DFT results

PtGe [P63mc]
functional: r2SCAN
density: 12.29 g/cc
average nearest-neighbor distance ⟨d<sub>NN</sub>⟩: 2.462 angstrom
lattice constant a: 3.175 angstrom
c lattice constant: 8.282 angstrom
average Pt-site bond length (4 nearest neighbors): 2.471 angstrom

NRuTa [P4/nmm]
functional: PET-OMat-S (machine-learned potential)
remark: without LO-TO splitting
highest optical phonon frequency at Γ: 578 cm^-1